{"formula": "gas-phase abstraction MoH2Cp2 + Cl → MoHCp2 + HCl", "xc": "collision theory for hard spheres 5 Å across", "remark": "not checked against measurements; no saddle was found, and the real rate may be far lower", "log10 of an upper bound on the high-pressure-limit rate coefficient in cm³ molecule⁻¹ s⁻¹ at 100 °C": -9.4, "log10 of an upper bound on the high-pressure-limit rate coefficient in cm³ molecule⁻¹ s⁻¹ at 200 °C": -9.3, "log10 of an upper bound on the high-pressure-limit rate coefficient in cm³ molecule⁻¹ s⁻¹ at 300 °C": -9.3, "log10 of an upper bound on the high-pressure-limit rate coefficient in cm³ molecule⁻¹ s⁻¹ at 400 °C": -9.3}
{"formula": "exchange reaction RhCl(PF3)2(g) + BH3(g) → RhH(PF3)2(g) + BH2Cl(g)", "xc": "collision-limit rate theory on PBE0-D3(BJ)//ωB97X-D3(BJ)", "remark": "not checked against measurements; no saddle was found, and the real rate may be far lower; the pair may be trapped as a complex", "log10 of an upper bound on the high-pressure-limit rate coefficient in cm³ molecule⁻¹ s⁻¹ at 100 °C": -9.2, "log10 of an upper bound on the high-pressure-limit rate coefficient in cm³ molecule⁻¹ s⁻¹ at 200 °C": -9.2, "log10 of an upper bound on the high-pressure-limit rate coefficient in cm³ molecule⁻¹ s⁻¹ at 300 °C": -9.1, "log10 of an upper bound on the high-pressure-limit rate coefficient in cm³ molecule⁻¹ s⁻¹ at 400 °C": -9.1}
{"formula": "the gas-phase ligand exchange Al(CH3)2Cl + BH3 → AlH(CH3)2 + BH2Cl", "xc": "collision-limit rate theory on ωB97M-V//ωB97X-D3(BJ)", "remark": "not checked against measurements; no saddle was found, and the real rate may be far lower", "log10 of an upper bound on the high-pressure-limit rate coefficient in cm³ molecule⁻¹ s⁻¹ at 100 °C": -18.9, "log10 of an upper bound on the high-pressure-limit rate coefficient in cm³ molecule⁻¹ s⁻¹ at 200 °C": -16.7, "log10 of an upper bound on the high-pressure-limit rate coefficient in cm³ molecule⁻¹ s⁻¹ at 300 °C": -15.2, "log10 of an upper bound on the high-pressure-limit rate coefficient in cm³ molecule⁻¹ s⁻¹ at 400 °C": -14.2}
{"formula": "the gas-phase ligand exchange YCl3 + Al(CH3)3 → Y(CH3)Cl2 + Al(CH3)2Cl", "xc": "collision-limit rate theory on r²SCAN-D4//ωB97X-D3(BJ)", "remark": "not checked against measurements; no saddle was found, and the real rate may be far lower; the pair may be trapped as a complex", "log10 of an upper bound on the high-pressure-limit rate coefficient in cm³ molecule⁻¹ s⁻¹ at 100 °C": -17.0, "log10 of an upper bound on the high-pressure-limit rate coefficient in cm³ molecule⁻¹ s⁻¹ at 200 °C": -15.0, "log10 of an upper bound on the high-pressure-limit rate coefficient in cm³ molecule⁻¹ s⁻¹ at 300 °C": -13.7, "log10 of an upper bound on the high-pressure-limit rate coefficient in cm³ molecule⁻¹ s⁻¹ at 400 °C": -12.8}
{"formula": "exchange reaction ZrF4(g) + AlH3(g) → ZrHF3(g) + AlH2F(g)", "xc": "collision-limit rate theory on r²SCAN-D4//ωB97X-D3(BJ)", "remark": "not checked against measurements; no saddle was found, and the real rate may be far lower; the pair may be trapped as a complex", "log10 of an upper bound on the high-pressure-limit rate coefficient in cm³ molecule⁻¹ s⁻¹ at 100 °C": -13.3, "log10 of an upper bound on the high-pressure-limit rate coefficient in cm³ molecule⁻¹ s⁻¹ at 200 °C": -12.2, "log10 of an upper bound on the high-pressure-limit rate coefficient in cm³ molecule⁻¹ s⁻¹ at 300 °C": -11.4, "log10 of an upper bound on the high-pressure-limit rate coefficient in cm³ molecule⁻¹ s⁻¹ at 400 °C": -10.9}
{"formula": "the gas-phase ligand exchange In(CH3)3 + AlH(CH3)2 → InH(CH3)2 + Al(CH3)3", "xc": "collision theory for hard spheres 5 Å across", "remark": "not checked against measurements; no saddle was found, and the real rate may be far lower; one step's saddle wasn't found in DFT", "log10 of an upper bound on the high-pressure-limit rate coefficient in cm³ molecule⁻¹ s⁻¹ at 100 °C": -9.5, "log10 of an upper bound on the high-pressure-limit rate coefficient in cm³ molecule⁻¹ s⁻¹ at 200 °C": -9.4, "log10 of an upper bound on the high-pressure-limit rate coefficient in cm³ molecule⁻¹ s⁻¹ at 300 °C": -9.4, "log10 of an upper bound on the high-pressure-limit rate coefficient in cm³ molecule⁻¹ s⁻¹ at 400 °C": -9.4}
{"formula": "exchange reaction ScBr3(g) + AlCl3(g) → ScBr2Cl(g) + AlBrCl2(g)", "xc": "collision-limit rate theory on CCSD(T)//ωB97X-D3(BJ)", "remark": "not checked against measurements; no saddle was found, and the real rate may be far lower; the pair may be trapped as a complex", "log10 of an upper bound on the high-pressure-limit rate coefficient in cm³ molecule⁻¹ s⁻¹ at 100 °C": -9.7, "log10 of an upper bound on the high-pressure-limit rate coefficient in cm³ molecule⁻¹ s⁻¹ at 200 °C": -9.7, "log10 of an upper bound on the high-pressure-limit rate coefficient in cm³ molecule⁻¹ s⁻¹ at 300 °C": -9.6, "log10 of an upper bound on the high-pressure-limit rate coefficient in cm³ molecule⁻¹ s⁻¹ at 400 °C": -9.6}
{"formula": "exchange reaction AlF3(g) + AlI3(g) → AlF2I(g) + AlFI2(g)", "xc": "collision-limit rate theory on PBE0-D3(BJ)//ωB97X-D3(BJ)", "remark": "not checked against measurements; no saddle was found, and the real rate may be far lower; the pair may be trapped as a complex", "log10 of an upper bound on the high-pressure-limit rate coefficient in cm³ molecule⁻¹ s⁻¹ at 100 °C": -9.7, "log10 of an upper bound on the high-pressure-limit rate coefficient in cm³ molecule⁻¹ s⁻¹ at 200 °C": -9.6, "log10 of an upper bound on the high-pressure-limit rate coefficient in cm³ molecule⁻¹ s⁻¹ at 300 °C": -9.5, "log10 of an upper bound on the high-pressure-limit rate coefficient in cm³ molecule⁻¹ s⁻¹ at 400 °C": -9.5}
{"formula": "homogeneous gas reaction SiH4 + Br → SiH3 + HBr (abstraction by Br)", "xc": "collision-limit rate theory on PBE0-D3(BJ)//ωB97X-D3(BJ)", "remark": "no saddle was found, and the real rate may be far lower", "log10 of an upper bound on the high-pressure-limit rate coefficient in cm³ molecule⁻¹ s⁻¹ at 100 °C": -9.4, "log10 of an upper bound on the high-pressure-limit rate coefficient in cm³ molecule⁻¹ s⁻¹ at 200 °C": -9.3, "log10 of an upper bound on the high-pressure-limit rate coefficient in cm³ molecule⁻¹ s⁻¹ at 300 °C": -9.3, "log10 of an upper bound on the high-pressure-limit rate coefficient in cm³ molecule⁻¹ s⁻¹ at 400 °C": -9.2}
{"formula": "insertion reaction MoO2Br2 + SiCl2 → MoO2(SiBrCl2)Br in the gas phase", "xc": "collision theory for hard spheres 5 Å across", "remark": "not checked against measurements; no saddle was found, and the real rate may be far lower; may be far slower at low pressure", "log10 of an upper bound on the high-pressure-limit rate coefficient in cm³ molecule⁻¹ s⁻¹ at 100 °C": -9.6, "log10 of an upper bound on the high-pressure-limit rate coefficient in cm³ molecule⁻¹ s⁻¹ at 200 °C": -9.5, "log10 of an upper bound on the high-pressure-limit rate coefficient in cm³ molecule⁻¹ s⁻¹ at 300 °C": -9.5, "log10 of an upper bound on the high-pressure-limit rate coefficient in cm³ molecule⁻¹ s⁻¹ at 400 °C": -9.5}
{"formula": "insertion reaction Al(CH3)2Cl + SiH2 → Al(SiH2CH3)(CH3)Cl in the gas phase", "xc": "collision theory for hard spheres 5 Å across", "remark": "not checked against measurements; no saddle was found, and the real rate may be far lower; may be far slower at low pressure", "log10 of an upper bound on the high-pressure-limit rate coefficient in cm³ molecule⁻¹ s⁻¹ at 100 °C": -9.3, "log10 of an upper bound on the high-pressure-limit rate coefficient in cm³ molecule⁻¹ s⁻¹ at 200 °C": -9.3, "log10 of an upper bound on the high-pressure-limit rate coefficient in cm³ molecule⁻¹ s⁻¹ at 300 °C": -9.2, "log10 of an upper bound on the high-pressure-limit rate coefficient in cm³ molecule⁻¹ s⁻¹ at 400 °C": -9.2}
{"formula": "exchange reaction HfF4(g) + Zn(C2H5)2(g) → Hf(C2H5)F3(g) + Zn(C2H5)F(g)", "xc": "collision-limit rate theory on PW6B95-D3(BJ)//ωB97X-D3(BJ)", "remark": "not checked against measurements; no saddle was found, and the real rate may be far lower", "log10 of an upper bound on the high-pressure-limit rate coefficient in cm³ molecule⁻¹ s⁻¹ at 100 °C": -22.0, "log10 of an upper bound on the high-pressure-limit rate coefficient in cm³ molecule⁻¹ s⁻¹ at 200 °C": -19.1, "log10 of an upper bound on the high-pressure-limit rate coefficient in cm³ molecule⁻¹ s⁻¹ at 300 °C": -17.3, "log10 of an upper bound on the high-pressure-limit rate coefficient in cm³ molecule⁻¹ s⁻¹ at 400 °C": -15.9}
{"formula": "exchange reaction Ta(CH3)3Cl2(g) + BH3(g) → TaH(CH3)3Cl(g) + BH2Cl(g)", "xc": "collision-limit rate theory on r²SCAN-D4//ωB97X-D3(BJ)", "remark": "not checked against measurements; no saddle was found, and the real rate may be far lower", "log10 of an upper bound on the high-pressure-limit rate coefficient in cm³ molecule⁻¹ s⁻¹ at 100 °C": -20.1, "log10 of an upper bound on the high-pressure-limit rate coefficient in cm³ molecule⁻¹ s⁻¹ at 200 °C": -17.4, "log10 of an upper bound on the high-pressure-limit rate coefficient in cm³ molecule⁻¹ s⁻¹ at 300 °C": -15.7, "log10 of an upper bound on the high-pressure-limit rate coefficient in cm³ molecule⁻¹ s⁻¹ at 400 °C": -14.4}
{"formula": "gas-phase insertion Al(CH3CH(CH3)O)(CH3)2 + SiH2 → Al(CH3CH(CH3)O)(SiH2CH3)(CH3)", "xc": "collision theory for hard spheres 5 Å across", "remark": "not checked against measurements; no saddle was found, and the real rate may be far lower; may be far slower at low pressure", "log10 of an upper bound on the high-pressure-limit rate coefficient in cm³ molecule⁻¹ s⁻¹ at 100 °C": -9.3, "log10 of an upper bound on the high-pressure-limit rate coefficient in cm³ molecule⁻¹ s⁻¹ at 200 °C": -9.3, "log10 of an upper bound on the high-pressure-limit rate coefficient in cm³ molecule⁻¹ s⁻¹ at 300 °C": -9.3, "log10 of an upper bound on the high-pressure-limit rate coefficient in cm³ molecule⁻¹ s⁻¹ at 400 °C": -9.2}
{"formula": "oxidative addition reaction RhH(CO)3 + SiH2Cl2 → RhH2(SiHCl2)(CO)3 in the gas phase", "xc": "collision-limit rate theory on r²SCAN-D4//ωB97X-D3(BJ)", "remark": "the same calculation in ωB97M-V missed its lab check on rates; no saddle was found, and the real rate may be far lower; may be far slower at low pressure", "log10 of an upper bound on the high-pressure-limit rate coefficient in cm³ molecule⁻¹ s⁻¹ at 100 °C": -9.6, "log10 of an upper bound on the high-pressure-limit rate coefficient in cm³ molecule⁻¹ s⁻¹ at 200 °C": -9.5, "log10 of an upper bound on the high-pressure-limit rate coefficient in cm³ molecule⁻¹ s⁻¹ at 300 °C": -9.5, "log10 of an upper bound on the high-pressure-limit rate coefficient in cm³ molecule⁻¹ s⁻¹ at 400 °C": -9.6}
{"formula": "gas-phase oxidative addition Ru(chd)(CO)2 + HI → RuH(chd)I(CO)2", "case": "chd: 1,3-cyclohexadiene", "xc": "collision theory for hard spheres 5 Å across", "remark": "not checked against measurements; no saddle was found, and the real rate may be far lower; may be far slower at low pressure", "log10 of an upper bound on the high-pressure-limit rate coefficient in cm³ molecule⁻¹ s⁻¹ at 100 °C": -9.6, "log10 of an upper bound on the high-pressure-limit rate coefficient in cm³ molecule⁻¹ s⁻¹ at 200 °C": -9.6, "log10 of an upper bound on the high-pressure-limit rate coefficient in cm³ molecule⁻¹ s⁻¹ at 300 °C": -9.5, "log10 of an upper bound on the high-pressure-limit rate coefficient in cm³ molecule⁻¹ s⁻¹ at 400 °C": -9.5}
{"formula": "the gas-phase protolysis ScCl3 + (CH3)3CNH2 → Sc((CH3)3CNH)Cl2 + HCl", "xc": "collision-limit rate theory on r²SCAN-D4//ωB97X-D3(BJ)", "remark": "the same calculation in ωB97M-V missed its lab check on rates; no saddle was found, and the real rate may be far lower; the pair may be trapped as a complex", "log10 of an upper bound on the high-pressure-limit rate coefficient in cm³ molecule⁻¹ s⁻¹ at 100 °C": -22.9, "log10 of an upper bound on the high-pressure-limit rate coefficient in cm³ molecule⁻¹ s⁻¹ at 200 °C": -20.3, "log10 of an upper bound on the high-pressure-limit rate coefficient in cm³ molecule⁻¹ s⁻¹ at 300 °C": -18.6, "log10 of an upper bound on the high-pressure-limit rate coefficient in cm³ molecule⁻¹ s⁻¹ at 400 °C": -17.4}
{"formula": "exchange reaction WOF4(g) + AlCl3(g) → WOClF3(g) + AlCl2F(g)", "xc": "collision-limit rate theory on PBE0-D3(BJ)//ωB97X-D3(BJ)", "remark": "not checked against measurements; no saddle was found, and the real rate may be far lower", "log10 of an upper bound on the high-pressure-limit rate coefficient in cm³ molecule⁻¹ s⁻¹ at 100 °C": -9.7, "log10 of an upper bound on the high-pressure-limit rate coefficient in cm³ molecule⁻¹ s⁻¹ at 200 °C": -9.6, "log10 of an upper bound on the high-pressure-limit rate coefficient in cm³ molecule⁻¹ s⁻¹ at 300 °C": -9.6, "log10 of an upper bound on the high-pressure-limit rate coefficient in cm³ molecule⁻¹ s⁻¹ at 400 °C": -9.6}
{"formula": "formation of RhH(SiHCl2)(acac) from Rh(acac) and SiH2Cl2 via gas-phase oxidative addition", "case": "acac: acetylacetonate", "xc": "collision theory for hard spheres 5 Å across", "remark": "not checked against measurements; no saddle was found, and the real rate may be far lower; needs a change of spin, so may be far slower; may be far slower at low pressure", "log10 of the upper limit to the high-pressure rate constant (cm³ molecule⁻¹ s⁻¹) for the triplet pathway at 100 °C": -9.6, "log10 of the upper limit to the high-pressure rate constant (cm³ molecule⁻¹ s⁻¹) for the triplet pathway at 200 °C": -9.5, "log10 of the upper limit to the high-pressure rate constant (cm³ molecule⁻¹ s⁻¹) for the triplet pathway at 300 °C": -9.5, "log10 of the upper limit to the high-pressure rate constant (cm³ molecule⁻¹ s⁻¹) for the triplet pathway at 400 °C": -9.4}
{"formula": "gas-phase oxidative addition Rh(EtCp)(CO) + HCl → RhH(EtCp)Cl(CO)", "xc": "collision theory for hard spheres 5 Å across", "remark": "not checked against measurements; no saddle was found, and the real rate may be far lower; may be far slower at low pressure", "log10 of an upper bound on the high-pressure-limit rate coefficient in cm³ molecule⁻¹ s⁻¹ at 100 °C": -9.4, "log10 of an upper bound on the high-pressure-limit rate coefficient in cm³ molecule⁻¹ s⁻¹ at 200 °C": -9.4, "log10 of an upper bound on the high-pressure-limit rate coefficient in cm³ molecule⁻¹ s⁻¹ at 300 °C": -9.3, "log10 of an upper bound on the high-pressure-limit rate coefficient in cm³ molecule⁻¹ s⁻¹ at 400 °C": -9.3}
{"formula": "exchange reaction MoBr4(g) + AlCl3(g) → MoBr3Cl(g) + AlBrCl2(g)", "xc": "collision-limit rate theory on PBE0-D3(BJ)//ωB97X-D3(BJ)", "remark": "not checked against measurements; no saddle was found, and the real rate may be far lower", "log10 of an upper bound on the high-pressure-limit rate coefficient in cm³ molecule⁻¹ s⁻¹ at 100 °C": -9.9, "log10 of an upper bound on the high-pressure-limit rate coefficient in cm³ molecule⁻¹ s⁻¹ at 200 °C": -9.8, "log10 of an upper bound on the high-pressure-limit rate coefficient in cm³ molecule⁻¹ s⁻¹ at 300 °C": -9.7, "log10 of an upper bound on the high-pressure-limit rate coefficient in cm³ molecule⁻¹ s⁻¹ at 400 °C": -9.6}
{"formula": "the gas-phase insertion HfI4 + SiH2 → Hf(SiH2I)I3", "xc": "collision theory for hard spheres 5 Å across", "remark": "not checked against measurements; no saddle was found, and the real rate may be far lower; may be far slower at low pressure", "log10 of an upper bound on the high-pressure-limit rate coefficient in cm³ molecule⁻¹ s⁻¹ at 100 °C": -9.4, "log10 of an upper bound on the high-pressure-limit rate coefficient in cm³ molecule⁻¹ s⁻¹ at 200 °C": -9.3, "log10 of an upper bound on the high-pressure-limit rate coefficient in cm³ molecule⁻¹ s⁻¹ at 300 °C": -9.3, "log10 of an upper bound on the high-pressure-limit rate coefficient in cm³ molecule⁻¹ s⁻¹ at 400 °C": -9.3}
{"formula": "gas-phase ligand exchange InCp + AlCl3 → InCl + AlCpCl2", "xc": "collision-limit rate theory on PBE0-D3(BJ)//ωB97X-D3(BJ)", "remark": "not checked against measurements; no saddle was found, and the real rate may be far lower; one step's saddle wasn't found in DFT", "log10 of an upper bound on the high-pressure-limit rate coefficient in cm³ molecule⁻¹ s⁻¹ at 100 °C": -11.3, "log10 of an upper bound on the high-pressure-limit rate coefficient in cm³ molecule⁻¹ s⁻¹ at 200 °C": -10.8, "log10 of an upper bound on the high-pressure-limit rate coefficient in cm³ molecule⁻¹ s⁻¹ at 300 °C": -10.5, "log10 of an upper bound on the high-pressure-limit rate coefficient in cm³ molecule⁻¹ s⁻¹ at 400 °C": -10.3}
{"formula": "gas-phase reaction IrCl3 + CH3OH → Ir(CH3O)Cl2 + HCl", "xc": "collision-limit rate theory on ωB97M-V//ωB97X-D3(BJ)", "remark": "this method missed its lab check on rates; no saddle was found, and the real rate may be far lower; a ground state's spin is unsure; needs a change of spin, so may be far slower; the pair may be trapped as a complex; a second search found a slower path, over a saddle; strong spin-orbit coupling is left out", "singlet-channel upper bound on log₁₀[k∞(100 °C)/(cm³ molecule⁻¹ s⁻¹)]": -13.2, "singlet-channel upper bound on log₁₀[k∞(200 °C)/(cm³ molecule⁻¹ s⁻¹)]": -12.7, "singlet-channel upper bound on log₁₀[k∞(300 °C)/(cm³ molecule⁻¹ s⁻¹)]": -12.3, "singlet-channel upper bound on log₁₀[k∞(400 °C)/(cm³ molecule⁻¹ s⁻¹)]": -12.1}
{"formula": "exchange reaction HfCl4(g) + BH3(g) → HfHCl3(g) + BH2Cl(g)", "xc": "collision-limit rate theory on r²SCAN-D4//ωB97X-D3(BJ)", "remark": "not checked against measurements; no saddle was found, and the real rate may be far lower", "log10 of an upper bound on the high-pressure-limit rate coefficient in cm³ molecule⁻¹ s⁻¹ at 100 °C": -22.2, "log10 of an upper bound on the high-pressure-limit rate coefficient in cm³ molecule⁻¹ s⁻¹ at 200 °C": -19.1, "log10 of an upper bound on the high-pressure-limit rate coefficient in cm³ molecule⁻¹ s⁻¹ at 300 °C": -17.1, "log10 of an upper bound on the high-pressure-limit rate coefficient in cm³ molecule⁻¹ s⁻¹ at 400 °C": -15.7}
{"formula": "gas-phase reaction Al(CH3CH(CH3)O)(CH3)2 + Si(NH2)(OSiH3)3 → Al(NHSi(OSiH3)3)(CH3)2 + CH3CH(CH3)OH", "case": "second reactant: a molecular model of an amino group on oxide; surface modeled: silicon oxynitride", "xc": "collision-limit rate theory on ωB97M-V//ωB97X-D3(BJ)", "remark": "not checked against measurements; no saddle was found, and the real rate may be far lower; the pair has a much lower bound form, so the molecule may stay on the site instead; the new group bends back onto the metal, which a surface may not allow", "log10 of an upper bound on the high-pressure-limit rate coefficient in cm³ molecule⁻¹ s⁻¹ at 100 °C": -15.7, "log10 of an upper bound on the high-pressure-limit rate coefficient in cm³ molecule⁻¹ s⁻¹ at 200 °C": -14.7, "log10 of an upper bound on the high-pressure-limit rate coefficient in cm³ molecule⁻¹ s⁻¹ at 300 °C": -14.1, "log10 of an upper bound on the high-pressure-limit rate coefficient in cm³ molecule⁻¹ s⁻¹ at 400 °C": -13.6}
{"formula": "the gas-phase ligand exchange Ga(CH3)3 + AlH(CH3)2 → GaH(CH3)2 + Al(CH3)3", "xc": "collision-limit rate theory on CCSD(T)//ωB97X-D3(BJ)", "remark": "not checked against measurements; no saddle was found, and the real rate may be far lower", "log10 of an upper bound on the high-pressure-limit rate coefficient in cm³ molecule⁻¹ s⁻¹ at 100 °C": -9.5, "log10 of an upper bound on the high-pressure-limit rate coefficient in cm³ molecule⁻¹ s⁻¹ at 200 °C": -9.5, "log10 of an upper bound on the high-pressure-limit rate coefficient in cm³ molecule⁻¹ s⁻¹ at 300 °C": -9.5, "log10 of an upper bound on the high-pressure-limit rate coefficient in cm³ molecule⁻¹ s⁻¹ at 400 °C": -9.5}
{"formula": "the gas-phase ligand exchange Al(CH3)2Cl + Zn(C2H5)2 → Al(C2H5)(CH3)Cl + Zn(C2H5)(CH3)", "xc": "collision-limit rate theory on ωB97M-V//ωB97X-D3(BJ)", "remark": "not checked against measurements; no saddle was found, and the real rate may be far lower", "log10 of an upper bound on the high-pressure-limit rate coefficient in cm³ molecule⁻¹ s⁻¹ at 100 °C": -9.6, "log10 of an upper bound on the high-pressure-limit rate coefficient in cm³ molecule⁻¹ s⁻¹ at 200 °C": -9.6, "log10 of an upper bound on the high-pressure-limit rate coefficient in cm³ molecule⁻¹ s⁻¹ at 300 °C": -9.5, "log10 of an upper bound on the high-pressure-limit rate coefficient in cm³ molecule⁻¹ s⁻¹ at 400 °C": -9.5}
{"formula": "gas-phase reaction InCl3 + N2H4 → In(NH2NH)Cl2 + HCl", "xc": "collision-limit rate theory on r²SCAN-D4//ωB97X-D3(BJ)", "remark": "the same calculation in ωB97M-V missed its lab check on rates; no saddle was found, and the real rate may be far lower; the pair may be trapped as a complex", "log10 of an upper bound on the high-pressure-limit rate coefficient in cm³ molecule⁻¹ s⁻¹ at 100 °C": -22.3, "log10 of an upper bound on the high-pressure-limit rate coefficient in cm³ molecule⁻¹ s⁻¹ at 200 °C": -19.5, "log10 of an upper bound on the high-pressure-limit rate coefficient in cm³ molecule⁻¹ s⁻¹ at 300 °C": -17.7, "log10 of an upper bound on the high-pressure-limit rate coefficient in cm³ molecule⁻¹ s⁻¹ at 400 °C": -16.4}
{"formula": "gas-phase protolysis Rh(Me-amd)(CO)2 + HI → RhI(CO)2 + HMe-amd", "case": "HMe-amd: N,N'-dimethylacetamidine, Me-amd: N,N'-dimethylacetamidinate", "xc": "collision-limit rate theory on r²SCAN-D4//ωB97X-D3(BJ)", "remark": "the same calculation in ωB97M-V missed its lab check on rates; no saddle was found, and the real rate may be far lower; the pair may be trapped as a complex", "log10 of an upper bound on the high-pressure-limit rate coefficient in cm³ molecule⁻¹ s⁻¹ at 100 °C": -10.7, "log10 of an upper bound on the high-pressure-limit rate coefficient in cm³ molecule⁻¹ s⁻¹ at 200 °C": -10.0, "log10 of an upper bound on the high-pressure-limit rate coefficient in cm³ molecule⁻¹ s⁻¹ at 300 °C": -9.7, "log10 of an upper bound on the high-pressure-limit rate coefficient in cm³ molecule⁻¹ s⁻¹ at 400 °C": -9.6}
{"formula": "insertion reaction TiCl4 + SiH2 → Ti(SiH2Cl)Cl3 in the gas phase", "xc": "collision theory for hard spheres 5 Å across", "remark": "not checked against measurements; no saddle was found, and the real rate may be far lower; may be far slower at low pressure", "log10 of an upper bound on the high-pressure-limit rate coefficient in cm³ molecule⁻¹ s⁻¹ at 100 °C": -9.4, "log10 of an upper bound on the high-pressure-limit rate coefficient in cm³ molecule⁻¹ s⁻¹ at 200 °C": -9.3, "log10 of an upper bound on the high-pressure-limit rate coefficient in cm³ molecule⁻¹ s⁻¹ at 300 °C": -9.3, "log10 of an upper bound on the high-pressure-limit rate coefficient in cm³ molecule⁻¹ s⁻¹ at 400 °C": -9.2}
{"formula": "exchange reaction Ga(CH3)3(g) + Al(CH3)2Cl(g) → Ga(CH3)2Cl(g) + Al(CH3)3(g)", "xc": "collision-limit rate theory on PBE0-D3(BJ)//ωB97X-D3(BJ)", "remark": "not checked against measurements; no saddle was found, and the real rate may be far lower", "log10 of an upper bound on the high-pressure-limit rate coefficient in cm³ molecule⁻¹ s⁻¹ at 100 °C": -12.5, "log10 of an upper bound on the high-pressure-limit rate coefficient in cm³ molecule⁻¹ s⁻¹ at 200 °C": -11.9, "log10 of an upper bound on the high-pressure-limit rate coefficient in cm³ molecule⁻¹ s⁻¹ at 300 °C": -11.4, "log10 of an upper bound on the high-pressure-limit rate coefficient in cm³ molecule⁻¹ s⁻¹ at 400 °C": -11.1}